DFT results

[HSE06 on r2SCAN geometries] β-Ga2O3 (C2/m) with Ce on 8.33% of the Ga sites (3.2×10²¹ cm⁻³), periodic array of neutral dopants, site beside 6 O, at the undoped r2SCAN lattice, no spin-orbit coupling (remark: not checked against measurements): magnetic moment per dopant = 1 μB, magnetic moment on Ce = 0.93 μB, magnetic moment on Ce's neighbors = -0.02 μB
[detailed balance with unit sticking on r2SCAN+rVV10//rev-vdW-DF2] CH3CH(CH3)NH2 adsorbed on Ni/Si-terminated NiSi(010) (axes b < a < c) (remark: the same calculation in rev-vdW-DF2 missed its lab check on binding energies): log10 of the desorption rate constant in s⁻¹ (200 °C) = -0.8, log10 of the desorption rate constant in s⁻¹ (300 °C) = 2.3, log10 of the desorption rate constant in s⁻¹ (400 °C) = 4.4
[rev-vdW-DF2//r2SCAN+rVV10] clean (110) facet of W, reaction WCl5 → WCl4* + Cl* at a full inhibitor layer of butanethiol (bound by BuSH → C4H9* + S* + ½ H2; 2.7 per nm²), 1.48 nm² of surface per supercell (remark: not checked against measurements; the inhibitors move aside, over an unknown barrier): reaction energy (from the separated reactants to the adsorbed products) = -2.42 eV
[scalar-relativistic LDA] two-atom system of uncharged Ru and Bi in free space, for the lowest-energy unrestricted determinant found (remark: unlike r2SCAN's): net number of unpaired spins (0.9 Å apart) = 1, net number of unpaired spins (1.3 Å apart) = 1
[TASK on r2SCAN+rVV10 geometries] (001)-oriented polar orthorhombic HfO2 (space group Pca2_1) between short-circuited tungsten-terminated WN(0001) electrodes, 8 cation layers thick, NiAs-type WN strained to match the film, abrupt interfaces, single domain, polarization referenced to cubic fluorite (remark: not checked against measurements; the electrode is strained by up to 6.7%): out-of-plane electric field in the film (negative if it opposes the polarization) = 2.7 MV/cm
[rev-vdW-DF2//r2SCAN+rVV10] pristine (100) surface of TiN, reaction Mo(PhEt)2 → Mo(PhEt)* + PhEt* (Mo(PhEt)2 = bis(ethylbenzene)molybdenum) at a full inhibitor layer of butanethiol (bound by BuSH → C4H9S* + ½ H2; 5.6 per nm²), 1.78 nm² of surface per supercell (remark: not checked against measurements; a structure isn't fully relaxed; from a constrained structure, not a true saddle; its electronic state is in doubt; the inhibitors move aside, over an unknown barrier; the reference layer relaxed to a lower form): activation barrier (from the adsorbed state) = 10.12 eV
[transition-state theory on optB88-vdW//r2SCAN+rVV10 (no better than guessing on published processes)] clean molybdenum (110) versus OH-terminated amorphous SiO2 (4.1 OH/nm²), initial uptake of MoCl5 after the inhibitor N,N-dimethylaniline (100 Pa; a layer with a one-molecule gap in each cell wherever it stays), precursor pressure of 10 Pa (remark: r2SCAN+rVV10 missed its lab check on sticking probabilities; first steps on ideal surfaces, not a film's selectivity; one patch of a glass that a learned potential made; the slab has a lower form; this approach missed its lab check on selectivity; uptake on Mo(110) may be too high; uptake on SiO2 may be too low): log10 of the uptake rate on Mo(110) over that on SiO2 (250 °C) = 0.0, log10 of the uptake rate on Mo(110) over that on SiO2 (400 °C) = 0.4, log10 of the uptake rate on Mo(110) over that on SiO2 (550 °C) = 1.0
[DD-r2SCAN] HfSiO4 (I41/amd), vacancy of Hf, net spin 1 μB at charge -3 and 0 μB at charge -4 (remark: one charge is never the lowest (negative U); the carrier changes its orbital on the way; from an extrapolated curve; such barriers missed their lab check, and real ones can be far lower): classical capture barrier from the configuration-coordinate curves (hole capture at charge -4) = 0.31 eV